Simulation summary

Formula	Space group	Case	Functional	Remark	Result
amorphous Al2O3 on amorphous InGaZnO4	-	In atom (bonded to 4 O at 2.06 to 2.12 Å; 2.5 Å from the defect's centre; 0.4 Å into the amorphous Al2O3 from the interface) at an O vacancy (charge +2; 2.0 Å into the amorphous Al2O3 from the interface) in a stack	PBEsol ΔSCF on HSE06 geometries	atoms' shifts narrowly missed their lab check; one small model of the interface; includes a wider rearrangement of the stack; the band offset between the layers probably has the wrong sign; not converged with the cell's size	In 3d core-level shift with respect to the mean binding energy in the interior of a-InGaZnO$_{4}$ without the defect 0.67 eV; In 3d ΔBE (initial-state part, ref. mean BE inside a-InGaZnO$_{4}$ without the defect) 0.51 eV
a-InGaZnO$_{4}$ cooled at a rate of 3 × 10¹² K/s	-	O atom (of a hydroxyl; neighbours Ga at 1.90 Å (which has 4 O), Ga at 2.03 Å (5 O); H at 0.978 Å; 0.98 Å from the defect) at interstitial H (charge +1; as a hydroxyl; nearest metals Ga at 2.3 Å, Ga at 2.4 Å, In at 2.6 Å, Ga at 3.0 Å and Ga at 3.0 Å)	r2SCAN with half a core hole	such values missed their lab check; a learned potential made the glass	chemical shift of the O K absorption edge onset vs. the same atom with the defect absent 1.75 eV; centre-of-gravity shift of the O K-edge absorption spectrum with respect to the same atom in the defect-free cell 1.35 eV
gas-phase dissociation SiCl2(OEt)⁻ → SiCl2 + OEt⁻	-	-	ωB97M-V//ωB97X-D3(BJ)	not checked against measurements	reaction energy for dissociation at 0 K 3.96 eV
(0001)-oriented wurtzite GaN between short-circuited nitrogen-terminated HfN(111) electrodes	-	film: 8 cation layers, single domain, electrodes: cubic (B1) HfN strained to film, interfaces: abrupt	RPBE on r2SCAN+rVV10 geometries	the same calculation in HSE06 missed its lab check; an electrode reconstructed; sensitive to the k-mesh; a band edge is near the Fermi level in r2SCAN+rVV10, so carriers may spill into the film; in GaN, electron barriers came out too high and hole barriers too low	Schottky barrier for electrons Φ$_{Bn}$ (P away from the contact) 0.01 eV; E$_{C}$ − E$_{F}$ at the interface that the polarisation points towards 0.35 eV; Schottky barrier for holes Φ$_{Bp}$ (P away from the contact) 1.99 eV; hole injection barrier at the electrode to which the polarization points 1.65 eV
α-cristobalite SiO$_{2}$(101) slab terminated by 4.9 single Si–OH groups per nm² of surface	-	etch step (*O)3SiBr + HF(g) + H2O(g) → (*O)2SiBrF + *OH + H2O(g) (HF breaking the Si-O back bond, with H2O as the proton's relay), in-plane cell area of 1.63 nm²	HSE06-D3(BJ)//r2SCAN+rVV10 with a ωB97M-V cluster correction	not checked against measurements; a better way to the gas may need less	desorption energy of the gas-phase product 0.69 eV
fcc Rh(111)/N-terminated rocksalt TiN(111)/fcc Rh(111) heterostructure with a TiN thickness of 7 atomic planes	-	written from the bottom layer up, lattice-matched with 9:7:9 surface cells, strains up to 1.2%, close-packed rows misoriented by 19° at the lower interface and 19° at the upper, upper lead a twin of the lower	LAK + Landauer transport	the same calculation in r2SCAN missed its lab check on sharp joins of pure metals; an idealized interface	specific resistance (resistance × area) 2.30 fΩ m²; 1 − T̄ (T̄ = mean electron transmission probability) 83.7 %; Landauer conductance per unit area 0.3642 ×10¹⁵ S/m²
pristine Ru(0001)	-	reaction PhSH → S* + C6H5* + H* (in which further bonds part too; PhSH = benzenethiol), 1.01 nm² surface unit cell, gas-phase pressure of 10 Pa	transition-state theory on r2SCAN+rVV10	this method missed its lab check on sticking probabilities; with estimated vibrations	log10 of the frequency factor for reaction of the adsorbed molecule in s⁻¹ at 250 °C 12.5; lg(k/s⁻¹) for the reaction starting from the adsorbed state, 250 °C 6.4
Ta	Im-3m	Ni migration by the interstitial mechanism	PBEsol on r2SCAN geometries	the same calculation in r2SCAN missed its lab check	highest transition-state energy, with the substitutional dopant as the zero of energy 2.68 eV
extra Al atom in borosilicate glass with four B to 15 Si	-	E$_{F}$ = (E$_{VBM}$ + E$_{CBM}$)/2	r2SCAN meta-GGA	not checked against measurements; the glass is a bond-switching model	energetically favored charge state 1 e
the reaction CHCHCHCHCH* → CHCHCH* + C2H2* on Ni/Si-terminated NiSi(111)	-	-	RPBE//rev-vdW-DF2	-	activation energy (E$_{a}$) relative to the adsorbed reactant state 0.91 eV
monoclinic zirconia	P2$_{1}$/c	Ti incorporated on the Zr sublattice (Ti$_{Zr}$), charge +1, spin 1/2, about C1 symmetry, nucleus: O with 3 Zr at 2.04 to 2.17 Å, 2.77 Å from the atom with the most spin	r2SCAN on HSE06 geometries	a lower, rearranged state exists; in a test radical the isotropic part was over 25% off the all-electron value	¹⁷O isotropic hyperfine coupling constant -8.20 MHz; b(¹⁷O) in A∥ = a + 2b -8.00 MHz
diamond cubic Si	Fd-3m	interstitial Pt, in the growth that favours it most, with chemical potentials relative to the elements of -1.38 eV for Pt	r2SCAN with HSE06 band edges	a lower state may be missing; the defect may not keep this charge in a larger cell; not checked against measurements	ΔE$_{f}$(q = +2) with the Fermi energy at the VBM 2.66 eV; ΔE$_{f}$(q = +1) with the Fermi energy at the VBM 2.56 eV; ΔE$_{f}$(q = -1) with the Fermi energy at the VBM 4.05 eV